Computed values

| compound | method | interface energy E_int [J/m^2] |
|---|---|---|
| Nb on AlP(110) | r2SCAN meta-GGA | 0.466 |
| indium arsenide (110) covered by niobium diboride | r2SCAN meta-GGA | 1.47 |